Calculated properties

formula  case  method  remark  result
amorphous In-Ga-Zn oxide (In:Ga:Zn = 1:4:1)  Ga atom (bonded to 4 O; 3.74 Å from the defect) at an O vacancy (charge 0; the missing O was bonded to 2 Ga and 1 Zn; nearest metals Ga at 1.5 Å, Ga at 1.6 Å, Zn at 2.2 Å, Zn at 3.6 Å and Zn at 3.6 Å)  LAK on r2SCAN geometries  such values missed their lab check; a learned potential made the glass  ⁷¹Ga quadrupolar coupling constant C_Q 21.3 MHz
gallium zinc oxide (amorphous, 2 Ga per 1 Zn)  Ga atom (bonded to 4 O; 3.95 Å from the defect) at interstitial H (charge -1; as H on metal; nearest metals Ga at 1.7 Å, Ga at 1.8 Å, Zn at 2.7 Å, Zn at 3.0 Å and Ga at 3.1 Å)  HSE06 on r2SCAN geometries  such values missed their lab check; a learned potential made the glass; usually not the lowest form at this charge  ⁷¹Ga quadrupolar coupling constant C_Q -26.4 MHz
amorphous In-Ga-Zn oxide (In:Ga:Zn = 1:3:6)  Ga atom (bonded to 5 O; to 4 O without the defect; 3.37 Å from the defect) at interstitial H (charge -1; as H on metal; nearest metals Zn at 1.7 Å, Ga at 1.9 Å, Ga at 2.8 Å, In at 2.8 Å and Zn at 2.9 Å)  r²SCAN  such values missed their lab check; a learned potential made the glass; usually not the lowest form at this charge  ⁷¹Ga quadrupolar coupling constant C_Q 19.0 MHz; quadrupolar asymmetry 0.88
indium gallium oxide (amorphous, 1 In per 5 Ga)  Ga atom (bonded to 5 O; 3.03 Å from the defect) at interstitial H (charge -1; as H on metal; nearest metals In at 1.8 Å, Ga at 2.5 Å, Ga at 2.7 Å, Ga at 2.9 Å and Ga at 3.0 Å)  LAK on r2SCAN geometries  such values missed their lab check; a learned potential made the glass; usually not the lowest form at this charge  ⁷¹Ga quadrupolar coupling constant C_Q -17.3 MHz
amorphous In-Ga oxide (In:Ga = 3:1)  Ga atom (bonded to 5 O at 1.95 to 2.04 Å), defect-free, quenched sample 5  r²SCAN  such values missed their lab check; a learned potential made the glass  ⁷¹Ga quadrupolar coupling constant C_Q 15.5 MHz; quadrupolar asymmetry 0.26
gallium zinc oxide (amorphous, 1 Ga per 1 Zn)  Ga atom (bonded to 4 O; 2.60 Å from the defect) at interstitial H (charge -1; as a hydroxyl; nearest metals Zn at 2.4 Å, Ga at 2.5 Å, Ga at 2.6 Å, Zn at 2.6 Å and Ga at 2.9 Å)  LAK on r2SCAN geometries  such values missed their lab check; a learned potential made the glass; metals trap two of the electrons  ⁷¹Ga quadrupolar coupling constant C_Q 19.0 MHz
Ga2O3 (amorphous)  Ga atom (bonded to 5 O at 1.88 to 2.01 Å), quenched sample no. 6, free of defects  r²SCAN  such values missed their lab check; a learned potential made the glass  ⁷¹Ga quadrupolar coupling constant C_Q 4.5 MHz; quadrupolar asymmetry 0.24
amorphous In-Ga oxide (In:Ga = 1:2)  Ga atom (bonded to 5 O; 3.04 Å from the defect) at interstitial H (charge -1; as H on metal; nearest metals Ga at 1.7 Å, In at 1.9 Å, Ga at 3.0 Å, Ga at 3.3 Å and In at 3.3 Å)  HSE06 on r2SCAN geometries  such values missed their lab check; a learned potential made the glass; usually not the lowest form at this charge  ⁷¹Ga quadrupolar coupling constant C_Q 15.9 MHz
amorphous oxide with a metal composition of In:Ga:Zn = 1:2:1  Ga atom (bonded to 3 O; to 4 O without the defect; 2.37 Å from the defect) at an O vacancy (charge 0; the missing O was bonded to 1 In and 2 Ga; nearest metals Ga at 1.6 Å, In at 1.9 Å, Ga at 2.4 Å, Zn at 2.8 Å and In at 3.6 Å)  HSE06 on r2SCAN geometries  such values missed their lab check; a learned potential made the glass  ⁷¹Ga quadrupolar coupling constant C_Q 66.5 MHz
gallium zinc oxide (amorphous, 5 Ga per 1 Zn)  Ga atom (bonded to 4 O; 2.66 Å from the defect) (the higher in coupling of 2 such) at an O vacancy with two H 2.7 and 4.2 Å away (charge +2; as one H on metal and a hydroxyl; the missing O was bonded to 3 Ga; the metals nearest to the vacant site are Ga at 2.0 Å, Ga at 2.1 Å, Ga at 2.4 Å, Ga at 2.8 Å and Ga at 3.4 Å)  HSE06 on r2SCAN geometries  such values missed their lab check; a learned potential made the glass  ⁷¹Ga quadrupolar coupling constant C_Q 35.4 MHz
amorphous Ga-Zn oxide (Ga:Zn = 1:5)  Ga atom (bonded to 4 O; 3.70 Å from the defect) at an O vacancy holding two H (charge 0; as two H on metals; the missing O was bonded to 4 Zn; nearest metals Zn at 1.6 Å, Zn at 2.1 Å, Zn at 2.1 Å, Zn at 2.7 Å and Zn at 3.5 Å)  LAK on r2SCAN geometries  such values missed their lab check; a learned potential made the glass; includes a lasting rearrangement of the glass  ⁷¹Ga quadrupolar coupling constant C_Q 8.5 MHz
gallium zinc oxide (amorphous, 1 Ga per 2 Zn)  Ga atom (bonded to 5 O; 3.60 Å from the defect) at interstitial H (charge -1; as H on metal; nearest metals Zn at 1.6 Å, Zn at 1.7 Å, Zn at 2.3 Å, Zn at 2.5 Å and Ga at 2.9 Å)  LAK on r2SCAN geometries  such values missed their lab check; a learned potential made the glass; usually not the lowest form at this charge; the sign means little, as η is near 1  ⁷¹Ga quadrupolar coupling constant C_Q -25.9 MHz
amorphous oxide with a metal composition of In:Ga:Zn = 3:2:1  Ga atom (neighbours O at 1.98, 2.01, 2.03, 2.07 and 2.32 Å; H at 1.59 Å; nearest metal In at 3.20 Å; 1.59 Å from the defect) at interstitial H (charge -1; as H on metal; nearest metals Ga at 1.6 Å, Ga at 2.9 Å, In at 3.0 Å, Zn at 3.5 Å and Ga at 3.5 Å)  HSE06 on r2SCAN geometries  such values missed their lab check; a learned potential made the glass; usually not the lowest form at this charge; the sign means little, as η is near 1  ⁷¹Ga quadrupolar coupling constant C_Q -30.3 MHz; quadrupolar asymmetry 0.95
indium gallium oxide (amorphous, 1 In per 1 Ga)  Ga atom (bonded to 4 O; 3.08 Å from the defect) at an O vacancy holding two H (charge +2; as one H on metal and a hydroxyl; the missing O was bonded to 3 Ga; nearest metals Ga at 1.9 Å, Ga at 2.0 Å, Ga at 2.4 Å, In at 3.3 Å and Ga at 3.3 Å)  LAK on r2SCAN geometries  such values missed their lab check; a learned potential made the glass  ⁷¹Ga quadrupolar coupling constant C_Q 14.2 MHz
indium gallium oxide (amorphous, 2 In per 1 Ga)  Ga atom (bonded to 5 O; 2.47 Å from the defect) at interstitial H (charge +1; as a hydroxyl; nearest metals Ga at 2.2 Å, Ga at 2.5 Å, In at 2.7 Å, In at 2.8 Å and Ga at 2.8 Å)  HSE06 on r2SCAN geometries  such values missed their lab check; a learned potential made the glass  ⁷¹Ga quadrupolar coupling constant C_Q 21.2 MHz
amorphous phase of InGaZnO4 (3 K/ps quench)  Ga atom (bonded to 4 O; 3.85 Å from the defect) at an O vacancy (charge +2; the missing O was bonded to 1 In and 1 Ga; nearest metals In at 2.3 Å, Zn at 2.9 Å, Ga at 3.1 Å, In at 3.2 Å and In at 3.3 Å)  r²SCAN  such values missed their lab check; a learned potential made the glass; includes a lasting rearrangement of the glass  ⁷¹Ga quadrupolar coupling constant C_Q -20.7 MHz; quadrupolar asymmetry 0.24